Simulation summary

- HCl-modified H-Si(110) (originally one H on each top Si, 2.4 HCl/nm² added), recoil ejection of Cl from the surface, kick along the outward normal to the Cl atom, which has 1 Cl-Si bond to the surface and lies 1.01 Å below the highest atom, 1.25 nm² cell at 0 K, one trajectory after a recoil of 9.322 eV: r²SCAN molecular dynamics kinetic energy of Cl along the surface normal at t = 61.87 fs 3.04 eV, kinetic energy of Cl along the surface normal at t = 74.31 fs 2.26 eV, kinetic energy of Cl along the surface normal at t = 89.17 fs 1.73 eV, kinetic energy of Cl along the surface normal at t = 106.77 fs 1.36 eV, kinetic energy of Cl along the surface normal at t = 126.57 fs 1.18 eV
- a-HfO2, initially bare, with O swapped for 2 Cl at 0.8 nm⁻², recoil ejection of Cl from the surface, kick along the outward normal to the Cl atom, which has 2 Cl-Hf bonds to the surface and lies 0.44 Å below the highest atom, 1.19 nm² cell at 0 K, one trajectory after a recoil of 7.342 eV: r²SCAN molecular dynamics (remark: the fragment may still share charge with the slab where its flight was stopped; a learned potential made the glass) kinetic energy of Cl along the surface normal at t = 74.79 fs 2.23 eV, kinetic energy of Cl along the surface normal at t = 89.89 fs 1.98 eV
- clean Pt(111) surface after addition of 1.2 Cl/nm², recoil ejection of Cl from the surface, kick along the outward normal to the Cl atom, which has 3 Cl-Pt bonds to the surface and is outermost, 0.80 nm² cell at 0 K, one trajectory after a recoil of 3.014 eV: r²SCAN molecular dynamics kinetic energy of Cl along the surface normal at t = 14.49 fs 2.44 eV, kinetic energy of Cl along the surface normal at t = 27.71 fs 1.69 eV, kinetic energy of Cl along the surface normal at t = 47.81 fs 0.92 eV, kinetic energy of Cl along the surface normal at t = 73.92 fs 0.51 eV, kinetic energy of Cl along the surface normal at t = 105.18 fs 0.34 eV